First-principles data

At the harmonic transition-state theory on optB88-vdW//rev-vdW-DF2 level, Al(acac)(CH3)2* = Al(CH3)2* + acac* over Ru(10-11) (acac: acetylacetonate) (remark: the same calculation in rev-vdW-DF2 missed its lab check on barriers; the path may rise further; only an estimate, as no saddle converged) shows a log10(kf/s⁻¹) at 200 °C of -2.6, a log10(kf/s⁻¹) at 300 °C of 0.4, a log10(kf/s⁻¹) at 400 °C of 2.5, a log10(k_rev/s⁻¹) at 300 °C, per site at unit coverages of 4.9 and a common logarithm of the reaction probability per molecule striking the surface from the gas at 300 °C of 0.0. According to harmonic transition-state theory on optB88-vdW//rev-vdW-DF2, the reaction Al(EtCp)(CH3)2* → Al(CH3)2* + (EtCp)* on Al-terminated NiAl(100) (remark: the same calculation in rev-vdW-DF2 missed its lab check on barriers; an adsorbate's ring lies on the surface, and has nearly left its metal; no saddle, as the path falls straight to the products) has a log10(kf/s⁻¹) at 200 °C of 12.1, a log10(kf/s⁻¹) at 300 °C of 12.5 and a log10(kf/s⁻¹) at 400 °C of 12.7. According to harmonic transition-state theory on r²SCAN+rVV10//rev-vdW-DF2, the reaction SiCl4* → SiCl3* + Cl* on Si-terminated CoSi2(111) precovered with 6.3 CH2CHCH2 per nm² (1.12 nm² cell) (remark: the same calculation in rev-vdW-DF2 missed its lab check on clean surfaces' barriers; the surface itself rearranges; the barrier may be too high, as the path starts above the reactants' lowest state; the layer rearranges into a higher form than its reference, and a lower one may exist; the search may have missed a lower arrangement of the layer; the barrier may be too low, as DFT didn't follow the whole path; may be too fast, as any rise to the separated fragments isn't counted) has a log10(kf/s⁻¹) at 200 °C of -14.9, a log10(kf/s⁻¹) at 300 °C of -10.0 and a log10(kf/s⁻¹) at 400 °C of -6.6. At the harmonic transition-state theory on optB88-vdW//rev-vdW-DF2 level, the reaction AlH(CH3)2* + NiCl2* → AlH(CH3)2Cl* + NiCl* on Al-terminated Ni2Al3(10-11) (remark: the same calculation in rev-vdW-DF2 missed its lab check on barriers) shows a log10 of the forward reaction rate per site in s⁻¹ at unit coverages and 200 °C of 8.3, a log10 of the forward reaction rate per site in s⁻¹ at unit coverages and 300 °C of 9.0, a log10 of the forward reaction rate per site in s⁻¹ at unit coverages and 400 °C of 9.4 and a log10(k_rev/s⁻¹) at 300 °C, per site at unit coverages of 8.4. According to harmonic transition-state theory on optB88-vdW//rev-vdW-DF2, the surface reaction COOH_ads → CO2_ads + H_ads on single-crystal Ir(100) (remark: the same calculation in rev-vdW-DF2 missed its lab check on barriers) has a log10(kf/s⁻¹) at 200 °C of 3.2, a log10(kf/s⁻¹) at 300 °C of 4.9, a log10(kf/s⁻¹) at 400 °C of 6.1 and a log10(k_rev/s⁻¹) at 300 °C, per site at unit coverages of 6.5. According to harmonic transition-state theory on rev-vdW-DF2, the surface reaction HCOOH_ads → COOH_ads + H_ads on Mo(321) with 3.0 × 10¹⁴ cm⁻² of preadsorbed (CH3)3CN (1.67 nm² cell) (remark: this method missed its lab check on clean surfaces' barriers; the layer rearranges into a lower form than its reference; the layer has a lower arrangement that the search missed; counts from the reactant's rearranged layer; the search may have missed a lower arrangement of the layer) has a log10(kf/s⁻¹) at 200 °C of 12.6, a log10(kf/s⁻¹) at 300 °C of 12.7, a log10(kf/s⁻¹) at 400 °C of 12.8 and a log10(k_rev/s⁻¹) at 300 °C, per site at unit coverages of 4.8. According to harmonic transition-state theory on RPBE//rev-vdW-DF2, the reaction Al(CH3)F* → Al(CH3)* + F* on Al-terminated D023-ZrAl3(110) has a log10(kf/s⁻¹) at 200 °C of 9.1, a log10(kf/s⁻¹) at 300 °C of 9.8, a log10(kf/s⁻¹) at 400 °C of 10.3 and a log10(k_rev/s⁻¹) at 300 °C, per site at unit coverages of 10.9. According to harmonic transition-state theory on rev-vdW-DF2, CH3OH* → CH2OH* + H* on Hf/N-terminated HfN(100) (remark: this method missed its lab check on barriers) has a log10(kf/s⁻¹) at 200 °C of -1.9, a log10(kf/s⁻¹) at 300 °C of 0.5, a log10(kf/s⁻¹) at 400 °C of 2.2, a log10(k_rev/s⁻¹) at 300 °C, per site at unit coverages of -2.2 and a common logarithm of the reaction probability per molecule striking the surface from the gas at 300 °C of -8.2. According to harmonic transition-state theory on RPBE//rev-vdW-DF2, the dissociation of adsorbed CH2CNH into adsorbed CH2CN and H on Ni/Si-terminated NiSi(010) (b < a < c setting) has a log10(kf/s⁻¹) at 200 °C of 0.2, a log10(kf/s⁻¹) at 300 °C of 2.4, a log10(kf/s⁻¹) at 400 °C of 4.0, a log10(k_rev/s⁻¹) at 300 °C, per site at unit coverages of 5.4 and a common logarithm of the reaction probability per molecule striking the surface from the gas at 300 °C of -0.3. At the harmonic transition-state theory on r²SCAN+rVV10//rev-vdW-DF2 level, the reaction Ti(CH3)2Cp2* → Ti(CH3)Cp2* + CH3* on Si/Ti-terminated C54-TiSi2(131) (axes a < b < c) (remark: the same calculation in rev-vdW-DF2 missed its lab check on barriers; the barrier may be too low, as DFT didn't follow the whole path) shows a log10(kf/s⁻¹) at 200 °C of 10.6, a log10(kf/s⁻¹) at 300 °C of 11.2, a log10(kf/s⁻¹) at 400 °C of 11.6 and a common logarithm of the reaction probability per molecule striking the surface from the gas at 300 °C of 0.0. According to harmonic transition-state theory on rev-vdW-DF2, cyclo[CCHCHCHCHCH]* → cyclo[CCCHCHCHCH]* + H* on the Si-terminated (110) surface of Mo5Si3 (remark: this method missed its lab check on barriers) has a log10(kf/s⁻¹) at 200 °C of 5.6, a log10(kf/s⁻¹) at 300 °C of 6.8, a log10(kf/s⁻¹) at 400 °C of 7.7 and a log10(k_rev/s⁻¹) at 300 °C, per site at unit coverages of 1.8. According to harmonic transition-state theory on optB88-vdW//rev-vdW-DF2, the surface reaction RuCl2(CO)3* → RuCl(CO)3* + Cl* on the (110) face of CsCl-type RuSi with mixed Ru–Si termination and 3.1 preadsorbed N(CH3)2 per nm² (0.97 nm² cell) (remark: the same calculation in rev-vdW-DF2 missed its lab check on clean surfaces' barriers; the surface itself rearranges; the barrier may be too high, as the path starts above the reactants' lowest state; may be too fast, as any rise to the separated fragments isn't counted) has a log10(kf/s⁻¹) at 200 °C of 0.5, a log10(kf/s⁻¹) at 300 °C of 2.6 and a log10(kf/s⁻¹) at 400 °C of 4.1. At the harmonic transition-state theory on r²SCAN+rVV10//rev-vdW-DF2 level, SiH3CH3* → SiH2CH3* + H* on Cl-precovered, Si-terminated NbSi2(10-12) (9.1 Cl/nm²) (1.53 nm² cell) (remark: the same calculation in rev-vdW-DF2 missed its lab check on clean surfaces' barriers; the surface itself rearranges; an adsorbed state may be short-lived; the layer has a lower arrangement that the search missed; the layer rearranges into a higher form than its reference, and a lower one may exist; the search may have missed a lower arrangement of the layer; may include a further rebuilding of the surface; the barrier may be far too high, as the top wasn't joined to the reactant; getting through the layer probably has a higher barrier; no saddle, as the path falls straight to the products) shows a log10(kf/s⁻¹) at 200 °C of 5.9, a log10(kf/s⁻¹) at 300 °C of 6.7 and a log10(kf/s⁻¹) at 400 °C of 7.3. According to harmonic transition-state theory on rev-vdW-DF2, the reaction SiH3N(CH3)2* → SiH2N(CH3)2* + H* on Si-terminated IrSi(011) (axes b < a < c) precovered with 2.5 CH2CHCH2 per nm² (1.57 nm² cell) (remark: this method missed its lab check on clean surfaces' barriers; the layer rearranges into a higher form than its reference, and a lower one may exist; it may split as it lands; may be too fast, as any rise to the separated fragments isn't counted) has a log10(kf/s⁻¹) at 200 °C of 11.3, a log10(kf/s⁻¹) at 300 °C of 11.4 and a log10(kf/s⁻¹) at 400 °C of 11.5. According to harmonic transition-state theory on optB88-vdW//rev-vdW-DF2, the dissociation of adsorbed CoCl2 into adsorbed CoCl and Cl on Co/Si-terminated CoSi(100) with 5.1 preadsorbed I atoms per nm² (1.17 nm² cell) (remark: the same calculation in rev-vdW-DF2 missed its lab check on clean surfaces' barriers; the layer rearranges into a higher form than its reference, and a lower one may exist; the search may have missed a lower arrangement of the layer) has a log10(kf/s⁻¹) at 200 °C of 6.8, a log10(kf/s⁻¹) at 300 °C of 7.8, a log10(kf/s⁻¹) at 400 °C of 8.4, a log10(k_rev/s⁻¹) at 300 °C, per site at unit coverages of 7.5 and a common logarithm of the reaction probability per surface collision from the gas phase at 300 °C, layer blocking not included of 0.0. At the harmonic transition-state theory on r²SCAN+rVV10//rev-vdW-DF2 level, the reaction MoCp2* → Mo(Cp)* + (Cp)* on Mo/Si-terminated tetragonal MoSi2(110) (remark: the same calculation in rev-vdW-DF2 missed its lab check on barriers) shows a log10(kf/s⁻¹) at 200 °C of 5.7, a log10(kf/s⁻¹) at 300 °C of 7.1, a log10(kf/s⁻¹) at 400 °C of 8.1 and a log10(k_rev/s⁻¹) at 300 °C, per site at unit coverages of 7.8. According to harmonic transition-state theory on optB88-vdW//rev-vdW-DF2, AlH3–N(CH3)3 bond cleavage in adsorbed AlH3(N(CH3)3), leaving AlH3* and N(CH3)3*, on the Al/Ru-terminated (110) surface of RuAl (remark: the same calculation in rev-vdW-DF2 missed its lab check on barriers; it probably has a faster way to split) has a log10(kf/s⁻¹) at 200 °C of 6.9, a log10(kf/s⁻¹) at 300 °C of 8.2, a log10(kf/s⁻¹) at 400 °C of 9.0, a log10(k_rev/s⁻¹) at 300 °C, per site at unit coverages of 9.1 and a common logarithm of the reaction probability per molecule striking the surface from the gas at 300 °C of 0.0. At the harmonic transition-state theory on optB88-vdW//rev-vdW-DF2 level, the dissociation of adsorbed Co(CO)2 into adsorbed Co(CO) and CO on mixed Al/Co-terminated CoAl(110) precovered with 13.2 aluminum atoms per nm² (0.91 nm² cell) (remark: the same calculation in rev-vdW-DF2 missed its lab check on clean surfaces' barriers) shows a log10(kf/s⁻¹) at 200 °C of 6.2, a log10(kf/s⁻¹) at 300 °C of 7.4, a log10(kf/s⁻¹) at 400 °C of 8.2 and a log10(k_rev/s⁻¹) at 300 °C, per site at unit coverages of 3.5. At the harmonic transition-state theory on RPBE//rev-vdW-DF2 level, the reaction W(C6H6)2* + O* → W(C6H6)* + cyclo[CH(O)CHCHCHCHCH]* on W(110) (remark: only an estimate, as no saddle converged) shows a log10 of the forward reaction rate per site in s⁻¹ at unit coverages and 200 °C of -9.8, a log10 of the forward reaction rate per site in s⁻¹ at unit coverages and 300 °C of -5.9 and a log10 of the forward reaction rate per site in s⁻¹ at unit coverages and 400 °C of -3.2. According to harmonic transition-state theory on RPBE//rev-vdW-DF2, the reaction SiH4* → SiH3* + H* on Si-terminated Mo3Si(110) precovered with 8.9 Cl per nm² (1.35 nm² cell) (remark: the layer rearranges into a higher form than its reference, and a lower one may exist) has a log10(kf/s⁻¹) at 200 °C of -11.6, a log10(kf/s⁻¹) at 300 °C of -7.9, a log10(kf/s⁻¹) at 400 °C of -5.3, a log10(k_rev/s⁻¹) at 300 °C, per site at unit coverages of 7.3 and a common logarithm of the reaction probability per surface collision from the gas phase at 300 °C, layer blocking not included of -21.8. At the harmonic transition-state theory on rev-vdW-DF2 level, the reaction TiCpCl3* → TiCpCl2* + Cl* on Al-terminated Al3Ti(110) precovered with 2.9 CH3CH(CH2)CH3 per nm² (1.4 nm² cell) (remark: this method missed its lab check on clean surfaces' barriers; the program warned about an electronic state; the layer rearranges into a higher form than its reference, and a lower one may exist; the search may have missed a lower arrangement of the layer; may be too fast, as any rise to the separated fragments isn't counted) shows a log10(kf/s⁻¹) at 200 °C of 6.3, a log10(kf/s⁻¹) at 300 °C of 7.1 and a log10(kf/s⁻¹) at 400 °C of 7.7. According to harmonic transition-state theory on optB88-vdW//rev-vdW-DF2, the reaction NO* → N* + O* on Al/Cu-terminated θ-CuAl2(101) (remark: the same calculation in rev-vdW-DF2 missed its lab check on barriers) has a log10(kf/s⁻¹) at 200 °C of 12.9, a log10(kf/s⁻¹) at 300 °C of 12.9 and a log10(kf/s⁻¹) at 400 °C of 13.0. According to harmonic transition-state theory on optB88-vdW//rev-vdW-DF2, the reaction AlH3(N(CH3)3)* → AlH3* + N(CH3)3* on Al/Ir-terminated IrAl(110) precovered with 9.8 F per nm² (1.02 nm² cell) (remark: the same calculation in rev-vdW-DF2 missed its lab check on clean surfaces' barriers; the surface itself rearranges; a bond is so stretched that an adsorbate may be little more than its pieces; the layer rearranges into a lower form than its reference; it may split as it lands; the layer has a lower arrangement that the search missed; counts from the reactant's rearranged layer; the search may have missed a lower arrangement of the layer; may include a further rebuilding of the surface; no saddle was found on the path; may be too fast, as any rise to the separated fragments isn't counted) has a log10(kf/s⁻¹) at 200 °C of 5.3, a log10(kf/s⁻¹) at 300 °C of 7.2 and a log10(kf/s⁻¹) at 400 °C of 8.5. According to harmonic transition-state theory on rev-vdW-DF2, the reaction Rh(MeCp)(chd)* → Rh(chd)* + (MeCp)* on Rh(100) (chd: 1,3-cyclohexadiene) (remark: this method missed its lab check on barriers; an adsorbed state has a lower form, perhaps behind a barrier; the path may rise further; only an estimate, as no saddle converged) has a log10(kf/s⁻¹) at 200 °C of 10.0, a log10(kf/s⁻¹) at 300 °C of 10.4 and a log10(kf/s⁻¹) at 400 °C of 10.6. At the harmonic transition-state theory on RPBE//rev-vdW-DF2 level, the elementary step SiH2I2* → SiHI2* + H* on TaSi2(10-12) (Si termination) with CH3O pre-adsorbed at 7.9 per nm² (1.53 nm² cell) (remark: the surface itself rearranges; the layer rearranges into a lower form than its reference; an adsorbed state may be short-lived; it may split as it lands; the layer has a lower arrangement that the search missed; counts from the reactant's rearranged layer; the top may be too high, as its layer is in a higher form than the reactant's; the search may have missed a lower arrangement of the layer; may include a further rebuilding of the surface; the reactant is unbound in this method, so this means little) shows a log10(kf/s⁻¹) at 200 °C of -15.9, a log10(kf/s⁻¹) at 300 °C of -11.0 and a log10(kf/s⁻¹) at 400 °C of -7.5. At the harmonic transition-state theory on optB88-vdW//rev-vdW-DF2 level, the elementary step Co(CH2CCH2)(CO)* + * → Co(CO)* + CH2CCH2* on Co(0001) (remark: the same calculation in rev-vdW-DF2 missed its lab check on barriers; the saddle has no imaginary mode on a rigid slab) shows a log10(kf/s⁻¹) at 200 °C of 6.7, a log10(kf/s⁻¹) at 300 °C of 7.9 and a log10(kf/s⁻¹) at 400 °C of 8.7.